Calculated properties

Compound & System & Theory & Remark & Result \\
\hline
N_O near the Al2O3/Al0.25Ga0.75N(0001) interface & interface 2 between Al0.25Ga0.75N (N face, (000-1)) and amorphous Al2O3, 1.7 Å into the Al2O3, 3 Al nearest neighbours & HISS & one site in one model; a metastable level in HSE06; the same calculation in HSE06 missed its lab check & energy of the +1/0 transition level relative to the valence-band edge of Al0.25Ga0.75N 0.77 eV \\
near-interface V_Ga for SiO2 on polar-face Al0.25Ga0.75N & 3.2 Å from interface 1 toward the Al0.25Ga0.75N bulk, metal-polar (0001) Al0.25Ga0.75N/SiO2 boundary, bonds to 4 N & TASK & one site in one model; not converged with the cell's size; the same calculation in HSE06 missed its lab check & energy of the -2/-3 transition level relative to the valence-band edge of Al0.25Ga0.75N 2.32 eV \\
near-interface Ga dangling bond (3 × N back bonds) with OH added, Si3N4 on polar Al0.25Ga0.75N faces & in Al0.25Ga0.75N, 0.6 Å from the metal-polar Al0.25Ga0.75N(0001)/Si3N4 interface (no. 1) & HSE & one site in one model; a metastable level; a lower structure may be missing; the passivant also bonds to other atoms; the carrier is trapped on other atoms nearby; its depth differs with its charge; this method missed its lab check & energy of the +2/+1 transition level relative to the valence-band edge of Al0.25Ga0.75N 1.06 eV \\
Al vacancy near the pseudomorphic Al0.25Ga0.75N/GaN(0001) interface & d = 4.2 Å from interface 1 into Al0.25Ga0.75N, the Ga face (0001) of GaN against Al0.25Ga0.75N, 4-fold N coordination & HSE & one site in one model; this method missed its lab check & energy of the -1/-2 transition level relative to the valence-band edge of Al0.25Ga0.75N 1.99 eV; depth of the (-1/-2) level below the Al0.25Ga0.75N conduction band minimum 1.72 eV; energy of the -2/-3 transition level relative to the valence-band edge of GaN 2.13 eV; depth of the (-2/-3) level below the GaN conduction band minimum 1.08 eV; energy of the -2/-3 transition level relative to the valence-band edge of Al0.25Ga0.75N 2.30 eV; depth of the (-2/-3) level below the Al0.25Ga0.75N conduction band minimum 1.41 eV \\